LDA run on alpha-PbO (space group P4/nmm, No. 129), ε_biax = +0.75% in the (001) plane finished: lowest optical phonon at the zone centre (negative if imaginary) = 86.03 cm⁻¹
WC run on cubic perovskite CsSrF3 finished: lowest optical phonon at the zone centre (negative if imaginary) = -27.87 cm⁻¹
non-SCC DFTB (tight binding) run on orthorhombic tridymite (SiO2) (space group C222_1, No. 20), -0.8% [100] uniaxial strain finished: lowest optical phonon at the zone centre (negative if imaginary) = 59.45 cm⁻¹
PBE+D3(BJ) run on WMoS4 (space group P-6m2), +2% biaxial strain in the (0001) plane, other dimensions held finished: lowest optical phonon at the zone centre (negative if imaginary) = 30.60 cm⁻¹, mean electronic relative permittivity = 12.33, long-wavelength refractive index (mean over directions) = 3.512
SevenNet-0 (machine-learned potential) run on IrCo3Si4 (space group R3, No. 146), +2% [0001] uniaxial strain, lateral dimensions fixed finished: lowest optical phonon at the zone centre (negative if imaginary) = 101.8 cm⁻¹
PET-OMat-S (machine-learned potential) run on IrNi3Ge2Si2 (space group Pm, No. 6) finished: lowest optical phonon at the zone centre (negative if imaginary) = 101.5 cm⁻¹
r²SCAN run on ordered PbZr0.5Ti0.5O3 (space group P4/mmm, No. 123) finished: lowest optical phonon at the zone centre (negative if imaginary) = -225.6 cm⁻¹
MACE-MPA-0 (machine-learned potential) run on Ta4NbV3C4 (space group Pm, No. 6) finished: lowest optical phonon at the zone centre (negative if imaginary) = 73.83 cm⁻¹
PBE run on wurtzite CdS (space group P63mc), +6.75% shear strain between [11-20] and [0001] finished: lowest optical phonon at the zone centre (negative if imaginary) = 42.63 cm⁻¹
PBE run on B2NP (space group P3m1), +2% biaxial strain in the (11-20) plane finished: lowest optical phonon at the zone centre (negative if imaginary) = 281.5 cm⁻¹
vdW-DF-cx run on Mg2PCl (space group R3m, No. 160) finished: lowest optical phonon at the zone centre (negative if imaginary) = 55.22 cm⁻¹
PBE run on W2CO (space group Cc) finished: lowest optical phonon at the zone centre (negative if imaginary) = -88.70 cm⁻¹
SevenNet-l3i5 (machine-learned potential) run on TaPO (space group C2/m) finished: lowest optical phonon at the zone centre (negative if imaginary) = 38.31 cm⁻¹
GFN1-xTB (tight binding) run on Ga5B2N7 (space group R3m, No. 160) finished: lowest optical phonon at the zone centre (negative if imaginary) = 58.55 cm⁻¹
PBE run on alpha-GeTe (space group R3m), +1% biaxial strain in the (0001) plane finished: lowest optical phonon at the zone centre (negative if imaginary) = 84.18 cm⁻¹
MACE-MPA-0 (machine-learned potential) run on PtP2 (space group C2/c, No. 15) finished: lowest optical phonon at the zone centre (negative if imaginary) = 101.8 cm⁻¹